SiO2 (P3121), α-quartz structure, in shear on (11-20) along [0001], other stresses relaxed / r2SCAN (remark: the indices depend on the axes' setting, which may be turned 180° about c from the usual one) / interatomic distance of the most elongated Si-O neighbor pair at 10.1% applied shear strain 1.624 Å / interatomic distance of the most elongated Si-O neighbor pair at 10.5% applied shear strain 1.623 Å